compound  space group  case  functional  remark  result
CdMgLi2As2  No. 115  -  PBEsol+D3(BJ)  -  electron band mass 0.11 m_e
HfTiVSe6  Cm  +3% uniaxial strain along [010]  HSE06+D3(BJ)  -  magnetic moment 0.16 μB/atom
Ga2Al2BAs5  Cm  Cm order with 53% unlike pairs  r2SCAN meta-GGA  -  calculated band-gap energy 1.03 eV
Bi2LaLi2Ag  No. 164  -  optB86b-vdW  -  ΔHf -0.60 eV atom⁻¹
BaNiO2  Cmcm  +1.6% biaxial strain in the (100) plane  r2SCAN50  -  calculated Eg (direct) 6.696 eV
Cd3Ti5  No. 65  -  rMS-RPBEl  -  mean density of states in a window of roughly ±0.2 eV centred on EF 1.106 states/eV per atom
TaLaSrBaO6  No. 8  +3% uniaxial deformation along [001]  DFT (PBEsol)  doubtful  hole effective mass mh* harmonically averaged over directions 2.818 m_e
Ni4La2Mg3Ca  No. 21  -  N12  -  ΔHf -0.13 eV atom⁻¹
Ge3SeS5  No. 146  -  PET-OMAD-S (machine-learned potential)  doubtful: it includes the strain energy of another functional's geometry  ΔHf -0.27 eV atom⁻¹
Ag5Pt4Ni  Pmmm  -  HSE06 hybrid DFT  -  calculated band-gap energy 0.00 eV
IrMoTaTi  No. 216  -  MS-B86bl  -  ΔHf -0.61 eV atom⁻¹
WPBi  No. 139  -  r2SCAN meta-GGA  -  mean density of states in a window of roughly ±0.2 eV centred on EF 0.481 states/eV per atom